1. PtRu2GaAl2 in Cmmm: LDA electronic DOS g(EF) 0.222 states/eV per atom
2. Ti3Ag in Pm-3m, (111) surface, 7.0 Å film: PBEsol (remark: doubtful) electronic DOS g(EF) 1.523 states/eV per atom